{"compound": "near-interface V_O plus N for Al2O3 on As-terminated In0.5Ga0.5As(001)", "system": "a-Al2O3 region, 1.0 Å from interface 1 (top face of As-terminated In0.5Ga0.5As(001) facing Al2O3)", "method": "HISS", "remark": "one site in one model; shallow levels aren't counted", "thermodynamically stable charge state for all Fermi levels in the In0.5Ga0.5As gap [e]": -1}